DFT-PBEsol run on C (Fd-3m), Pd on C's site, charge +2 (remark: from a small supercell, whose images affect the defect strongly) finished: isotropic on-site force constant of Pd = 38.3 eV/Å²